Calculated properties

Q: What does r²SCAN give for Li2NiFeO4 in P21, monoclinic?
A: The magnetic moment is 0.00 μ_B/atom.

Q: What does r²SCAN give for ordered Rb0.5Na0.5TaO3 in P4/mmm, tetragonal?
A: The compression modulus is 209 GPa.

Task: estimate the r²SCAN+rVV10 result for CuAu-I ordered In0.5Ga0.5As in P-4m2, tetragonal.
Answer: ρ_calc 5.50 g/cm3, decomposition energy ΔEd (compound minus competing phases) 23 meV atom⁻¹ and cohesive energy per atom 3.33 eV per atom

Task: estimate the r²SCAN result for U5Si4 in C2/m.
Answer: E_form -0.34 eV per atom

Task: estimate the r²SCAN result for Y2C2Te in C2/m, monoclinic.
Answer: E_form -0.93 eV per atom

Task: estimate the r²SCAN+rVV10 result for LaHCl2 in P63/mmc.
Answer: volume per atom 22.6 Å³ per atom

Task: estimate the r²SCAN result for TiNiGa in P-62m, hexagonal (remark: the magnetic order is undecided).
Answer: magnetic moment 0.00 μ_B/atom

Q: What does r²SCAN give for Na3Fe2O6 in C2, monoclinic?
A: The theoretical band gap is 0.68 eV.

Task: estimate the r²SCAN+rVV10 result for TlCaI3 in Pm-3m, cubic.
Answer: ρ_calc 4.73 g/cm3, decomposition energy ΔEd (compound minus competing phases) 144 meV atom⁻¹ and cohesive energy per atom 3.05 eV per atom

Q: What does r²SCAN+rVV10 give for KH3PO4F in P63, hexagonal?
A: The ρ_calc is 2.45 g/cm3, the decomposition energy ΔEd (compound minus competing phases) is 47 meV atom⁻¹ and the cohesive energy per atom is 4.29 eV per atom.

Task: estimate the r²SCAN result for LuNi3Ga2 in P6/mmm, hexagonal.
Answer: ρ_calc 9.54 g/cm3, decomposition energy ΔEd (compound minus competing phases) 16 meV atom⁻¹, cohesive energy per atom 4.54 eV per atom and N(EF) 0.47 per eV per atom

Q: What does HSE give for K2BeP2 in Pnma, orthorhombic?
A: The theoretical Eg^dir is 2.05 eV.